MACE-MPA-0+D3(BJ) (machine-learned potential) predicts that Li₄HfTi₃Rh₄Pb₄ (P-43m) has a volume of 15.9 Å³/atom.
DFT (PBEsol) predicts that Ag2CdSnS3Se (Cm) has a volume of 24.5 Å³/atom.
DFT (PBEsol) gives ZnCdN₁₂ (P1) a volume of 15.1 Å³/atom.
DFT (PBEsol) gives Cu3Zn (P63/mmc) a volume of 11.8 Å³/atom.
DFT (r2SCAN) gives Sr₃YZn₄ (P4/mmm) a volume of 27.4 Å³/atom.
WC gives CaPdAg (Imma) a volume of 19.6 Å³/atom.
DFT (PBEsol) predicts that Ti4Ta4W3 (C2/m) has a volume of 16.6 Å³/atom.
DFT (r2SCAN) predicts that NbV2Cr (C2/m) has a volume of 14.0 Å³/atom.